DFT results

compound; space group; case; functional; remark; result
Mn₂Ta₂O₇ (010) surface; C2/m, No. 12; 8.9 Å thick layer; HSE06; not the ground state; largest on-site spin moment 4.377 Bohr magnetons
Ga4TeSeS2; -; sheet; PBEsol; -; "harmonic mean of the directional hole effective masses 0.213 m_0; maximum phonon frequency at Γ (simulation cell) 342.9 1/cm; mixing energy relative to isostructural Ga₂SeS and Ga₂TeS sheets 7.013 meV atom⁻¹"